Q: What does r2SCAN give for Mg2AlSn (I4/mmm)?
A: The lattice parameter a is 4.376 Å, the c lattice constant is 8.733 Å, the density is 3.858 g cm⁻³ and the average nearest-neighbor distance is 3.091 Å.

Q: What does r2SCAN give for ordered AlAs0.2Sb0.8 (R3m) (under an applied pressure of 1.5 GPa)?
A: The lattice parameter a is 4.268 Å, the c lattice constant is 52.31 Å, the density is 4.207 g cm⁻³, the average nearest-neighbor distance is 2.588 Å, the shortest As–X distance (X in the first shell) is 2.452 Å and the longest As bond length in the first coordination shell is 2.560 Å.

Q: What does PBEsol give for Ag4BC (P4/mmm)?
A: The lattice parameter a is 3.912 Å, the c lattice constant is 5.532 Å, the density is 8.910 g cm⁻³ and the average nearest-neighbor distance is 2.391 Å.

Q: What does r2SCAN give for CaSnS2 (P4/mmm) ((001)-plane biaxial strain: -1.5%)?
A: The lattice parameter a is 4.012 Å, the c lattice constant is 5.781 Å, the density is 3.978 g cm⁻³, the average nearest-neighbor distance is 2.837 Å, the shortest S–X distance (X in the first shell) is 2.837 Å and the longest S bond length in the first coordination shell is 2.890 Å.

Task: estimate the r2SCAN result for Sr2GeO4 (Fddd).
Answer: lattice parameter a 6.574 Å, length of lattice vector b 10.46 Å, c lattice constant 13.05 Å, density 4.615 g cm⁻³ and average nearest-neighbor distance 1.970 Å

When unstrained VPt3 (TiAl3 type (DO22), I4/mmm) is measured, a = 3.86 Å.
Task: estimate the r2SCAN result for D022 VPt3 (I4/mmm) (+1.5% uniaxial strain along [110]).
Answer: lattice parameter a 3.889 Å, c lattice constant 7.846 Å, density 17.81 g cm⁻³, average nearest-neighbor distance 2.729 Å, shortest V–X distance (X in the first shell) 2.729 Å and longest V bond length in the first coordination shell 2.771 Å

Task: estimate the PBEsol result for YScAl4 (F-43m).
Answer: lattice parameter a 7.674 Å, density 3.553 g cm⁻³ and average nearest-neighbor distance 2.867 Å

Task: estimate the r2SCAN result for Hf4CN3 (P4/mmm).
Answer: lattice parameter a 3.221 Å, c lattice constant 9.110 Å, density 13.49 g cm⁻³ and average nearest-neighbor distance 2.253 Å

Task: estimate the r2SCAN result for HfAuAl (F-43m).
Answer: lattice parameter a 6.237 Å, density 11.02 g cm⁻³ and average nearest-neighbor distance 2.701 Å

Task: estimate the HSE06 result for K2YBiS4 (P2/m) (uniaxially strained by +0.75% along [100]).
Answer: lattice parameter a 7.151 Å, length of lattice vector b 4.069 Å, c lattice constant 7.697 Å, density 3.925 g cm⁻³, average nearest-neighbor distance 2.888 Å and shortest Y–X distance (X in the first shell) 2.773 Å

Q: What does r2SCAN give for BaMg2InGa (Fmm2)?
A: The lattice parameter a is 6.780 Å, the length of lattice vector b is 6.809 Å, the c lattice constant is 12.06 Å, the density is 4.421 g cm⁻³, the average nearest-neighbor distance is 2.961 Å and the average nearest-neighbor distance around Ba (CN = 16) is 3.759 Å.

Q: What does r2SCAN give for MgScNO (P4/mmm) (uniaxially strained by +2.4% along [001])?
A: The lattice parameter a is 3.099 Å, the c lattice constant is 4.475 Å, the density is 3.835 g cm⁻³, the average nearest-neighbor distance is 2.191 Å, the shortest O–X distance (X in the first shell) is 2.191 Å and the longest O bond length in the first coordination shell is 2.238 Å.

Task: estimate the r2SCAN result for Mg2AgInS4 (I-42m).
Answer: lattice parameter a 5.798 Å, c lattice constant 11.24 Å, density 3.513 g cm⁻³ and average nearest-neighbor distance 2.470 Å

Q: What does r2SCAN give for TiRhCuGa (F-43m)?
A: The lattice parameter a is 6.043 Å, the density is 8.549 g cm⁻³, the average nearest-neighbor distance is 2.617 Å, the shortest Ga–X distance (X in the first shell) is 2.617 Å and the longest Ga bond length in the first coordination shell is 2.617 Å.

Q: What does r2SCAN give for Ga4NAs3 (Cm)?
A: The lattice parameter a is 12.57 Å, the length of lattice vector b is 3.817 Å, the c lattice constant is 6.602 Å, the density is 5.520 g cm⁻³, the average nearest-neighbor distance is 2.205 Å and the conventional unit cell angle β is 100.5 degrees.

Task: estimate the r2SCAN result for Ga2Al3P3As2 (Imm2) (at 1 GPa).
Answer: lattice parameter a 3.908 Å, length of lattice vector b 19.54 Å, c lattice constant 5.526 Å, density 3.645 g cm⁻³, average nearest-neighbor distance 2.374 Å and shortest Al–X distance (X in the first shell) 2.365 Å